Crystal, Space group, Case, Method, Bader charge of Cd [e], Magnetic moment of Cd [μB], Relaxation volume [Å³], Shortest Cd-C distance [Å], Shortest Cd-W distance [Å]
trigonal tungsten hemicarbide (W₂C), "P3̄1m, trigonal", Cd at an interstitial site, r²SCAN, 0.14, 0, 17.2, 2.34, 2.55